Computed values

monoclinic HfO$_{2}$ in #14, Ag atom occupying a Hf lattice site, charge -2, spin 1/2, about C1 symmetry, nucleus: Hf with 7 O at 1.99 to 2.27 Å, 3.7 Å from the atom with the most spin by r2SCAN on HSE06 geometries → net spin on the atom (in its Voronoi cell) 0.004 electrons
4H-SiC in #186, defect pair of a Be atom occupying a Si lattice site and F at an interstitial site, 4H polytype, charge 0, spin 1/2, on the hexagonal site of Si, about Cs symmetry, nucleus: Si with 4 C at 1.84 to 1.89 Å, 1.84 Å from the atom with the most spin by DD-PBE0 on HSE06 geometries → net spin on the atom (in its Voronoi cell) 0.011 electrons